r²SCAN predicts that Tc₅Si₃ (I4/mcm, No. 140) has a G-modulus of 113 GPa and a modulus of elasticity of 298 GPa.
r²SCAN gives ZrMn₆GaSi₅ (P6̄m2, No. 187) a mean E_vac for a set of vacancies of 2.46 eV.
GGA-PBEsol predicts that Zr₁₅N₁₆ (P1̄, No. 2) has a magnetization M of 0.00 μB/atom.
r2SCAN, averaged at 300 K, over all directions gives Sc4C3 (I-43d) an average hole effective mass of 0.21 m₀.
the study of doping limits (r2SCAN+rVV10, against HSE06's band edges) predicts that cadmium germanium nitride (Pna2₁, No. 33) has an n-type doping limit below the CBM of -1.17 eV and a p-type Fermi-level pinning energy above the valence-band maximum of 1.47 eV.
r²SCAN gives α-Al₄SiC₄ a cohesive energy (E_coh) of 5.59 eV atom⁻¹.
HSE gives KCuHfS₃ (Cmcm, No. 63) a heat of formation of -1.43 eV atom⁻¹.
optB86b-vdW predicts that PbIBr₂ (C2/m, No. 12) has a volumetric mass density of 5.17 g/cm³ and a ΔE vs. competing phases of 52 meV/atom.
r2SCAN+rVV10 gives the Bi₂Sn₂S₅ (0001) surface (P3̄m1, No. 164) an E_surf of 0.14 J/m^2.
HSE06 with spin-orbit coupling where it matters, over all directions gives SnWO4 (Pnna) an average electron effective mass of 1.37 m₀.
r²SCAN predicts that Y₃InO₆ (Ia3̄, No. 206) has an average surface energy of the equilibrium crystal shape of 1.01 J/m^2, a largest {hkl} Wulff area fraction of 100 %, an ECS flatness of 1, an elongation of the Wulff shape of 1, a particle sphericity from the Wulff construction of 0.85 and an energy of formation for a particle 5 nanometres in size of -3.207 eV atom⁻¹.
HSE gives silver(I) selenide (Pnma, No. 62) a calculated min. direct gap of 0.28 eV, a calculated band-gap energy (incl. SOC) of 0.27 eV, a volumetric mass density of 7.88 g/cm³ and a ΔE vs. competing phases of 27 meV/atom. In experiments on Ag2Se (P212121), the band gap is 0.07 eV (approximate). In experiments on Ag2Se (orthorhombic, P212121), the density is 8.2 g/cm³.
r²SCAN gives Nb₃VS₆ (P6₃22, No. 182) (remark: the magnetic order is undecided) a site magnetic moment (max.) of 1.80 μ_B, a spontaneous magnetization of 0.00 T, a Fermi-level spin polarization magnitude of 0.00 % and an energy change from FM to the most stable non-FM ordering of -3 meV per magnetic atom.
r2SCAN+rVV10 gives the (100) surface of Cd3Te2S (Imm2) (against: TiO2) an ionization potential (semilocal DFT) of 5.62 eV and an E_vac − E_CBM (semilocal DFT) of 4.63 eV.
r²SCAN predicts that NaCaAsO₄ (Cmcm, No. 63) has a calculated VBM–CBM gap of 4.34 eV.
r²SCAN predicts that BaGaGe (P6̄m2, No. 187) has a heat of formation of -0.64 eV atom⁻¹.
HSE06 with spin-orbit coupling where it matters, over all directions predicts that Ca₅ZnO₆ (C2/m, No. 12) has an average electron effective mass of 0.42 m₀.
r2SCAN+rVV10 gives Ga2SnTe4 (I-4) a volumetric mass density of 5.62 g/cm³, a ΔE vs. competing phases of 88 meV/atom and a cohesive energy (E_coh) of 3.06 eV atom⁻¹.
GGA-PBEsol predicts that ZrTaSb (I4/mmm, No. 139) has a magnetization M of 0.00 μB/atom.
r2SCAN+rVV10 gives PbS2 (I4/mcm) a G-modulus of 26 GPa and a modulus of elasticity of 69 GPa.
r²SCAN gives TiNiAs (Pnma, No. 62) a volumetric mass density of 7.39 g/cm³, a ΔE vs. competing phases of -37 meV/atom, a cohesive energy (E_coh) of 4.88 eV atom⁻¹ and a DOS at the Fermi level of 0.66 per eV per atom.
r2SCAN+rVV10 predicts that Zr₃GaO (Pnma, No. 62) has a G-modulus of 78 GPa and a modulus of elasticity of 199 GPa.
PET-MAD, on a structure that it relaxed and DFT didn't gives the Y₂Ru₂Si (112) surface (Immm, No. 71) an energy of adsorption of CO from a machine-learning force field (MLFF) at the MLFF-relaxed geometry of -2.94 eV.
GGA-PBEsol predicts that YRh₂Ge₂ (I4/mmm, No. 139) has a calculated VBM–CBM gap of 0.00 eV.
r²SCAN gives the Rh₂AlSi₂ (011̄1) surface (P3̄m1, No. 164) a work function φ of 4.64 eV.
r2SCAN+U+rVV10 gives VReOF₅·4H₂O (P2₁, No. 4) a volumetric mass density of 3.90 g/cm³ and a ΔE vs. competing phases of 55 meV/atom.
HSE predicts that Lu₂MgTe₄ (Fd3̄m, No. 227) has a calculated VBM–CBM gap of 1.40 eV.
r²SCAN gives GeIrTe (Pbca) a volumetric mass density of 10.89 g/cm³, a ΔE vs. competing phases of 7 meV/atom and a cohesive energy (E_coh) of 4.87 eV atom⁻¹.
r2SCAN+rVV10 gives Na₂CuP (Cmcm, No. 63) a G-modulus of 24 GPa and a modulus of elasticity of 60 GPa.
r2SCAN+rVV10 gives Hf₄BN₂ (Cmcm, No. 63) a K_0 of 223 GPa.
r2SCAN+rVV10, against HSE06's band edges predicts that Al on the Ge site (AlGe) in Ge₄SeS₃ (P1̄, No. 2) has a donor depth below E_c of 0.94 eV, an acceptor CTL w.r.t. VBM of 0.86 eV and a deepest defect transition level, from the nearer of the VBM and CBM of 0.77 eV.
HSE06 with spin-orbit coupling gives K₂PbBi₂ (C2/m, No. 12) a calculated VBM–CBM gap of 0.00 eV.